Calculated properties

formula & system & theory & remark & result \\
\hline
Ga$_{2}$O$_{3}$ in the amorphous state & Ga atom (bonded to 5 O; 3.95 Å from the defect) at an O vacancy holding one H (charge +1; as H on metal; the missing O was bonded to 3 Ga; nearest metals Ga at 1.8 Å, Ga at 1.9 Å, Ga at 2.4 Å, Ga at 3.3 Å and Ga at 3.6 Å) & r²SCAN & such values missed their lab check; a learned potential made the glass; the sign means little, as η is near 1 & ⁷¹Ga C_Q -10.5 MHz; asymmetry parameter η of the electric field gradient tensor 0.90 \\
amorphous InGaZnO$_{4}$ generated with a cooling rate of 270 K/ps & Ga atom (bonded to 4 O; 2.78 Å from the defect) at interstitial H (charge -1; as a hydroxyl; nearest metals Ga at 2.2 Å, Ga at 2.3 Å, Ga at 2.6 Å, Zn at 2.7 Å and Ga at 2.8 Å) & LAK on r2SCAN geometries & such values missed their lab check; a learned potential made the glass; metals trap two of the electrons, and in HSE06 such forms are almost never as stable as charge +1; includes a lasting rearrangement of the glass & ⁷¹Ga C_Q 27.5 MHz \\